First-principles data

WTi5C4Si2 (P3m1) / HSE06 / density of states within about 0.4 eV of the Fermi level: 0.239 states/eV per atom
Mg<sub>2</sub>RhAl<sub>3</sub> (P6<sub>3</sub>/mmc) / r²SCAN / density of states within about 0.4 eV of the Fermi level: 0.360 states/eV per atom
Ta<sub>2</sub>WSnSe<sub>8</sub> (P3m1) / v2-sregTM / density of states within about 0.4 eV of the Fermi level: 0.438 states/eV per atom
Ru3Zn2Si (P2/m) / HSEsol / density of states within about 0.4 eV of the Fermi level: 0.675 states/eV per atom
BaPbMo<sub>2</sub>O<sub>6</sub> (Fm-3m) / r²SCAN+rVV10 / density of states within about 0.4 eV of the Fermi level: 0.394 states/eV per atom
Y<sub>2</sub>Ga<sub>2</sub>Se (C2/m) / PBEsol / density of states within about 0.4 eV of the Fermi level: 0.246 states/eV per atom
Cd<sub>2</sub>TaAlB<sub>8</sub> (P6/mmm), on the lattice of Mg2TaAlB8 / PBEsol / density of states within about 0.4 eV of the Fermi level: 0.163 states/eV per atom
La<sub>2</sub>Ni<sub>2</sub>Zn (C2/m) / HSEsol / density of states within about 0.4 eV of the Fermi level: 0.542 states/eV per atom
SrPdMnSiGe (C2) / HISS / density of states within about 0.4 eV of the Fermi level: 0.311 states/eV per atom / spin polarisation near the Fermi level: 15.51 % / largest spin moment on one atom: 4.405 μB
Mg2Ta2IBr7 (Cm) / r²SCAN+D3(BJ) / density of states within about 0.4 eV of the Fermi level: 0.407 states/eV per atom
Ni<sub>2</sub>PtFe (P4/mmm) / r²SCAN / density of states within about 0.4 eV of the Fermi level: 0.600 states/eV per atom / spin polarisation near the Fermi level: -59.36 % / highest zone-centre vibration of the computed cell: 273.1 cm⁻¹ / largest spin moment on one atom: 3.374 μB / energy of mixing from Ni3Fe and Pt3Fe in the Pm-3m structure: -59.04 meV/atom
MgFe<sub>2</sub>O<sub>3</sub> (C2/m), at 3 GPa / N12 (remark: not the ground state) / density of states within about 0.4 eV of the Fermi level: 0.627 states/eV per atom / largest spin moment on one atom: 3.295 μB